Mg<sub>6</sub>GeO<sub>8</sub> (Fm-3m), ε<sub>biax</sub> = -0.8% in the (001) plane | BLYP | computed VBM–CBM gap: 4.70 eV
SnMg<sub>2</sub>SiAs<sub>4</sub> (I-4), (100) biaxial strain, ε<sub>∥</sub> = +2%, ε<sub>⊥</sub> = 0 | HSE06 | computed VBM–CBM gap: 1.67 eV